r²SCAN+rVV10 run on bare α-Al2O3(0001), band of the Mo-O stretch of O bonded to two Al and Mo (mixed with the skeletal bend at Al bonded to six O; one mode per cell) at the reacting site after the step MoF6 → MoF5* + F*, 1.4 nm² cell (remark: such values missed their lab check in r2SCAN+rVV10; the product may have lower forms) finished: harmonic wavenumber = 804 cm-1
DFT-r2SCAN run on a-InGaZnO (In:Ga:Zn = 3:1:1), O atom (bonded to 2 In and 1 Zn at 1.93 to 2.11 Å), defect-free, quenched sample 8 (remark: such values missed their lab check; a learned potential made the glass) finished: quadrupole coupling C_Q of ¹⁷O = 4.13 MHz, field-gradient asymmetry η = 0.31
RPBE//rev-vdW-DF2 run on decomposition of surface-bound CH3OH to surface-bound CH2OH and H on Mo(110) with 3.6 coadsorbed PF3 per nm², 1.12 nm² cell (remark: not checked against measurements) finished: reaction energy (each species adsorbed separately) = -0.30 eV
LAK on r²SCAN geometries run on gallium zinc oxide (amorphous, 2 Ga per 1 Zn), Ga atom (bonded to 5 O; to 4 O without the defect; 2.91 Å from the defect) at an O vacancy (charge +2; the missing O was bonded to 2 Ga and 1 Zn; nearest metals Zn at 2.2 Å, Ga at 2.9 Å, Ga at 3.4 Å, Ga at 3.4 Å and Zn at 3.4 Å) (remark: such values missed their lab check; a learned potential made the glass; includes a lasting rearrangement of the glass) finished: quadrupole coupling C_Q of ⁷¹Ga = 24.0 MHz
HSE06 ΔSCF on r²SCAN+rVV10 geometries run on α-cristobalite SiO2 (101) with silanol number α_OH = 4.9 nm⁻² (single silanols), N atom (in a molecule with no bond to the surface; bonded to 2 H and N; accepting an H bond from O) of intact adsorbed MeNHNH2, coverage 0.61 per nm² (remark: its lab check passed, but had no case like this) finished: core-level N 1s binding energy (from the vacuum level of the adsorbate-free surface, calibrated to one measured line) = 406.49 eV
PBE0-D3(BJ)//ωB97X-D3(BJ) run on MoOCl3(g) + CH3CH(CH3)OH(g) → MoO(CH3CH(CH3)O)Cl2(g) + HCl(g) (remark: the same calculation in ωB97M-V missed its lab check on activation energies; the saddle lies below the separated products) finished: activation enthalpy at 298 K (from separated reactants, doublet path) = -26.1 kJ/mol
PBEsol + transition-state theory with r²SCAN vibrations run on Pt vacancy in I4/mmm-Pt2Si(110) (Si termination), ideal cut, lowest-energy termination (remark: the same calculation in r2SCAN missed its lab check on pure metals' adatoms) finished: log10 of the defect's own diffusion coefficient in cm²/s at 300 °C (along [-110]) = -11.1, log10 of the surface mass-transport diffusivity δD in cm³/s at 100 °C (along [-110], stoichiometric crystal) = -31.8, log10 of the surface mass-transport diffusivity δD in cm³/s at 300 °C (along [-110], stoichiometric crystal) = -24.3, log10 of the surface mass-transport diffusivity δD in cm³/s at 400 °C (along [-110], stoichiometric crystal) = -22.2
HSE06 at r²SCAN's lattice run on wurtzite GaN (space group P63mc), In on Ga's site next to Si on Ga's site, charge +1, C1 symmetry finished: mean distance from Si to 4 N neighbours (for the defect's Si) = 1.776 Å